Neutral antisite germanium on the niobium sublattice (Ge_Nb) (next to 2 Ge and 12 Nb) in Nb8Ge (Fmmm) (36-atom host supercell, Ge-rich regime) was studied in r2SCAN+SOC (remark: doubtful: it includes the strain energy of another functional's geometry), where its E_form equals -1.09 eV. Within rVV10, phosphorus at the tellurium position (P_Te) in TaWS2Te2 (P-6m2) (substitution level 1/8) is found to have an electronic density of states near the Fermi level (within about 0.4 eV) of 0.585 states/eV per atom. Within optB86b-vdW, neutral antisite magnesium on the rhodium sublattice (Mg_Rh) (site 1 of 2) in MgRh2Ni (I-4m2) (32-atom supercell, referenced to the pure elements) (remark: doubtful: it includes the strain energy of another functional's geometry) is found to have an E_form of -0.28 eV. Within LDA, CdSn5Se6 (C2/m) is found to have a calculated energy gap between occupied and unoccupied states of 0.105 eV. Iodine at the selenium position (I_Se) (site 1 of 3) in Sn2PtS3Se3 (P3m1) (substitution level 1/12) was studied in r2SCAN+D3(BJ), where its calculated energy gap between occupied and unoccupied states equals 0.000 eV. Within r2SCAN, the (100) CaAg3In surface (I4mm) (6.2 Å thick film) is found to have an E_vac − EF of 3.39 eV. Within r2SCAN, a neutral H interstitial in Ta2O5 (Cmcm) (42-atom cell) is found to have a max. displacement of host atoms of 0.163 Å. Within r2SCAN, the (110) CoAg3Zn4 surface (P4/mmm) (8.0 Å thick film) is found to have an E_vac − EF of 4.39 eV. the (100) NbMo4 surface (I4/m) (3.5 Å thick film) was studied in r2SCAN, where its surface energy γ equals 3.05 J/m^2. Within TM, a neutral gallium self-interstitial (Ga_i) in Mg6InGa5 (C2/m) (periodic cell with 24 atoms) is found to have an electronic density of states near the Fermi level (within about 0.4 eV) of 0.357 states/eV per atom. ordered Sr0.5Ca0.5Te2 (P4/nbm) was studied in r2SCAN, where its E_form equals -1.28 eV atom⁻¹. Chlorine at the selenium position (Cl_Se) (site 1 of 2) in Cu3PSSe3 (Cm) (substitution level 1/12) was studied in MACE-MPA-0 (machine-learned potential), where its substitution energy E_sub equals -0.43 eV. Within PBEsol, Fe substituting for Cu in LaScCu4 (Cmmm) (1 in 16) is found to have an electronic density of states near the Fermi level (within about 0.4 eV) of 0.760 states/eV per atom, a spin polarization ratio near the Fermi energy of -12.97 %, a cell spin magnetic moment of 1.047 Bohr magnetons and a maximum local spin moment of 1.604 Bohr magnetons. Within r2SCAN+D3(BJ), the (010) Au3In5Sb surface (Imm2) (20.9 Å thick film) is found to have an electronic density of states near the Fermi level (within about 0.2 eV) of 0.368 states/eV per atom. Sc substituting for Y (next to 12 Cu, 1 Ga and 3 Y) in Y3Cu8Ga (Cm) (1 in 9) was studied in r2SCAN+SOC, where its electronic density of states near the Fermi level (within about 0.4 eV) equals 0.517 states/eV per atom. Within MS-PBEl, chromium at the iron position (Cr_Fe) in FeCuGe4 (Fmmm) (substitution level 1/4) is found to have an electronic density of states near the Fermi level (within about 0.4 eV) of 0.453 states/eV per atom.